DFT results

r2SCAN run on monoclinic SmMnCoSiC [C2/m] finished: ΔEf = -0.50 eV/atom
PBE run on tetragonal EuBi2O4Br [P4/mmm] finished: ΔEf = -1.77 eV/atom
r2SCAN+U run on orthorhombic SrCrO2 [Amm2] finished: ΔEf = -2.52 eV/atom
r2SCAN run on rhombohedral InPaF6 [R-3] finished: ΔEf = -3.46 eV/atom